DFT results

| Formula | System | Method | Remark | Stable charge q for E_F at the VBM of monoclinic HfO₂ [e] | Thermodynamically stable charge q with E_F at E_C of monoclinic HfO₂ [e] |
|---|---|---|---|---|---|
| hydrogen interstitial near the interface between monoclinic HfO₂(001) and amorphous SiO₂ | depth of 4.4 Å in amorphous SiO₂ from interface 2, 1 O neighbor(s) in charge state +1, 1 Si neighbor(s) in charge state -1 | r2SCAN | one site in one model; shallow levels aren't counted; its depth differs with its charge | 1 | -1 |